Calculated properties

KMnBr₂F [P4/mmm, tetragonal] / r2SCAN with spin–orbit coupling / m_orb(Mn) for M ∥ c 0.011 μB / Mn orbital moment for magnetization along the a axis 0.005 μB
CaPt2Au3 [P6/mmm] / r²SCAN / Au-site V_zz 25.7 ×10²¹ V/m² / Au quadrupolar asymmetry parameter η_Q 0.55 / Au NQCC (absolute value) 340 MHz / highest zero-field quadrupole resonance frequency of the Au nuclei 179 MHz
K₃ScSi₂O₇ [P6₃/mmc, hexagonal], at T = 300 K / r²SCAN / c-axis lattice thermal conductivity 2.1 W/m·K
AgAuBr₃ [P1̄, triclinic] / r2SCAN+rVV10 / Au-site V_zz -9.48 ×10²¹ V/m² / Au quadrupolar asymmetry parameter η_Q 0.68 / Au NQCC (absolute value) 125 MHz / highest zero-field quadrupole resonance frequency of the Au nuclei 67.3 MHz
Ca₄IrZn [C2/c, monoclinic] / r²SCAN / Ir-site V_zz -31.1 ×10²¹ V/m² / Ir quadrupolar asymmetry parameter η_Q 0.03 / Ir NQCC (absolute value) 613 MHz / highest zero-field quadrupole resonance frequency of the Ir nuclei 307 MHz
Ba3(AsO4)2 [R-3m], interstitial O, in the growth that favours it most / r2SCAN with HSE06 band edges (remark: further charges may be stable) / formation energy E_f of the defect with charge +2 for a Fermi level at the top of the valence band 0.38 eV
lithium iridate (Li₂IrO₃) [C2/c, monoclinic] / r²SCAN / stiffness coefficient c46 -16.6 GPa
Sr₅Ge₂Sb [I4/mcm, tetragonal] / r²SCAN / net spin moment 0.00 μB per atom
CaBr₂·6H₂O [P321, trigonal] / r2SCAN+rVV10 / 298 K rms displacement ⟨u_c²⟩^(1/2) of bromine atoms 0.147 angstrom / u_rms of Br perpendicular to c at 298 K 0.142 angstrom
EuBeH₄ [Pnma, orthorhombic] / r2SCAN+U / Curie temperature 15 K / mean-field transition temperature T_MF 20 K / Weiss constant θ 20 K / bandwidth of spin-wave excitations 2.7 meV / spin stiffness D 3.9 meV Å² / magnetic exchange stiffness (A_ex) 0.19 pJ/m
interface between Cd(0001) and B-ended TaB₂(0001) (aluminium diboride type) / r2SCAN+rVV10 / work of adhesion W_ad (at most 2γ_metal) 1.02 J m⁻²
Ba₂Sr₂Bi₂S [I4/mmm, tetragonal], conduction electrons / HSE06 with spin–orbit coupling / peak thermoelectric power factor per relaxation time at 600 K for a thermopower magnitude of 100 μV/K or more 7.8 ×10¹⁰ W/(m K² s) / peak thermoelectric power factor per relaxation time at 900 K for a thermopower magnitude of 100 μV/K or more 17 ×10¹⁰ W/(m K² s)
In₂WO₆ [P4₂/mnm, tetragonal] / r2SCAN with spin–orbit coupling / undoped Seebeck coefficient at 900 K -748 uV/K
ScWMn₄ [F4̄3m, cubic] / r2SCAN with spin–orbit coupling / Mn orbital moment for magnetization along the b axis 0.018 μB / Mn orbital moment for magnetization along the a axis 0.012 μB
LaY₂Mg [P4mm, tetragonal] / r²SCAN / Mg NQCC (absolute value) 0.588 MHz / highest zero-field quadrupole resonance frequency of the Mg nuclei 0.172 MHz
BaNiPdGe2 [I-4m2] / r²SCAN / bulk modulus divided by modulus of rigidity 2.98 / P-wave velocity V_P 3.40 km/s / transverse sound velocity 1.64 km/s / Debye-averaged speed of sound 1.84 km/s